Computed values

OH-terminated m-HfO<sub>2</sub>(-111) (terminal OH: 2.3 nm⁻², bridging OH: 2.3 nm⁻²), Cl atom (in Cl2HHfO; bonded to Hf) of the adsorbed product of the step O-HfCl3* + H2O → O-HfCl2(OH)* + HCl (earlier: HfCl4 binds at O-H and loses Cl as HCl), adsorbed at an areal density of 0.76/nm²
functional: HSE06 ΔSCF on r2SCAN+rVV10 geometries
remark: its lab check passed, but had no case like this; the product may have lower forms
core-level Cl 2p3/2 binding energy (from the vacuum level of the adsorbate-free surface, calibrated to one measured line): 203.91 eV

bare Ge(100), with buckled dimers (p(2×2)), Cl atom (in Cl2HSi; bonded to Si; one of 2 alike) of reacted SiHCl3 (split into Cl2HSi (on Ge) and Cl (on Ge)), coverage 0.78 per nm²
functional: HSE06 ΔSCF on r2SCAN+rVV10 geometries
remark: its lab check passed, but had no case like this; other products may be lower
core-level Cl 2p3/2 binding energy (from the vacuum level of the adsorbate-free surface, calibrated to one measured line): 204.47 eV

clean Ru(0001), Cl atom (bonded to Si) of intact adsorbed SiCl4, adsorbed at an areal density of 0.99/nm²
functional: PBEsol ΔSCF on r2SCAN+rVV10 geometries
remark: its lab check passed, but had no case like this; at best metastable, as a reacted form is lower; a charge-transfer final state, so the main line may lie higher
core-level Cl 2p3/2 binding energy (from the Fermi level, calibrated to one measured line): 200.55 eV

clean (010)-oriented NiSi surface (Pnma convention, b shorter than a and c), Cl atom (bonded to Si of the surface; Cl-surface Si 2.12 Å) of reacted GeCl4 (split into Cl3Ge (on Ni and Si) and Cl (on Si)), adsorbed at an areal density of 0.89/nm²
functional: PBEsol ΔSCF on r2SCAN+rVV10 geometries
remark: its lab check passed, but had no case like this; the thin slab distorts; the surface is metastable, as it has a lower form; other products may be lower
core-level Cl 2p3/2 binding energy (from the Fermi level, calibrated to one measured line): 198.66 eV